Sr3TeS2 (space group Immm), Te vacancy | r2SCAN+rVV10 with HSE06 band edges (remark: further charges may be stable) | zero phonon line (electron capture at charge +2) 1.66 eV | relaxation energy (electron capture at charge +2) 0.46 eV | mean phonon energy (electron capture at charge +2) 22 meV | lower bound on the Huang Rhys factor (electron capture at charge +2) 20.9 | classical barrier to nonradiative capture (electron capture at charge +2) 0.76 eV | emission peak if radiative (electron capture at charge +2) 1.19 eV
beta-Si3N4 (space group P63/m), B on Si's site next to Hf on Si's site | HSE06 hybrid DFT (remark: some electrons of B_Si–Hf_Si(-2) may be the host's own; some electrons of B_Si–Hf_Si(-3) may be the host's own) | transition level above valence band (-2/-3) 5.46 eV | transition level below conduction band (-2/-3) 0.32 eV